{"compound": "ZnAuP3", "space_group": "No. 12", "system": "-3% uniaxial strain along [100]", "method": "PBEsol", "longest distance from Au to its first shell of neighbours [Å]": 2.332, "mean transverse strain [%]": 0.954}
{"compound": "Ni3Au", "space_group": "Imm2", "system": "+0.5% biaxial strain in the (010) plane", "method": "PBEsol", "longest distance from Au to its first shell of neighbours [Å]": 2.680, "strain normal to the (010) plane [%]": -0.405}
{"compound": "LiAuI4", "space_group": "P21/c", "system": "+0.5% biaxial strain in the (001) plane", "method": "PBE+D3(BJ)", "longest distance from Au to its first shell of neighbours [Å]": 2.691, "strain normal to the (001) plane [%]": -0.448}
{"compound": "AuInSn3", "space_group": "Cc", "system": "+0.5% biaxial strain in the (100) plane", "method": "PBE", "longest distance from Au to its first shell of neighbours [Å]": 2.959, "strain normal to the (100) plane [%]": -0.733}
{"compound": "Au4O3S3", "space_group": "No. 5", "system": "+1% biaxial strain in the (001) plane", "method": "LDA", "longest distance from Au to its first shell of neighbours [Å]": 2.337, "strain normal to the (001) plane [%]": -0.854}
{"compound": "BiAuH4", "space_group": "No. 65", "method": "rev-vdW-DF2", "longest distance from Au to its first shell of neighbours [Å]": 1.937}
{"compound": "Sn6In3PdAu2", "space_group": "No. 8", "system": "+1.5% biaxial strain in the (100) plane", "method": "PBEsol", "longest distance from Au to its first shell of neighbours [Å]": 2.990, "strain normal to the (100) plane [%]": -2.157}
{"compound": "Au2P3", "space_group": "C2/m", "system": "-0.8% uniaxial strain along [010]", "method": "PBEsol", "longest distance from Au to its first shell of neighbours [Å]": 2.345, "mean transverse strain [%]": 0.339}
{"compound": "ordered Sr1.5Ca1.5AuZn0.5Hg0.5", "space_group": "No. 38", "system": "-1.2% biaxial strain in the (001) plane", "method": "PBEsol", "longest distance from Au to its first shell of neighbours [Å]": 3.414, "strain normal to the (001) plane [%]": 1.233}
{"compound": "La2PtAuAl6", "space_group": "Cm", "system": "at 4 GPa", "method": "PBEsol", "longest distance from Au to its first shell of neighbours [Å]": 2.533, "change in volume [%]": -3.792}
{"compound": "Sn8AuPd", "space_group": "No. 21", "system": "at 4 GPa", "method": "PBE", "longest distance from Au to its first shell of neighbours [Å]": 2.897, "change in volume [%]": -6.107}
{"compound": "Au3Pd2Pt2Rh", "space_group": "No. 10", "system": "-3% biaxial strain in the (001) plane", "method": "PBE", "longest distance from Au to its first shell of neighbours [Å]": 2.958, "strain normal to the (001) plane [%]": 3.361}
{"compound": "AuCu3Sn4", "space_group": "C2", "system": "+0.5% biaxial strain in the (001) plane", "method": "r²SCAN", "longest distance from Au to its first shell of neighbours [Å]": 2.822, "strain normal to the (001) plane [%]": -0.488}
{"compound": "Au2AgSn", "space_group": "Amm2", "system": "+1.5% uniaxial strain along [001]", "method": "PBEsol", "longest distance from Au to its first shell of neighbours [Å]": 3.126, "mean transverse strain [%]": -0.651}
{"compound": "digold trioxide", "space_group": "No. 43", "system": "+1.6% uniaxial strain along [001]", "method": "PBEsol", "longest distance from Au to its first shell of neighbours [Å]": 2.063, "mean transverse strain [%]": -0.425}
{"compound": "In3AuNi2", "space_group": "No. 65", "system": "+1% uniaxial strain along [010]", "method": "PBE", "longest distance from Au to its first shell of neighbours [Å]": 2.877, "mean transverse strain [%]": -0.306}